Calculated properties

According to r2SCAN, LaPdAs [P-6m2] has a ħω_p of 2.01 eV, an RMS Fermi velocity of 3.45 ×10⁵ m/s, a resistivity–mean free path product (ρλ) of 51.7 ×10⁻¹⁶ Ω m², a lowest plasma frequency ω_p of 1.66 eV, a maximum plasma frequency of 2.17 eV and a ρλ product along the best axis of 48.5 ×10⁻¹⁶ Ω m². According to r2SCAN, InGa7N8 [Cm] has an EFG V_zz (In) of 1.51 ×10²¹ V/m², an indium electric field gradient (EFG) asymmetry parameter of 0.34, a magnitude of the In quadrupole coupling constant of 28.1 MHz and a max. NQR freq. (In) of 4.64 MHz.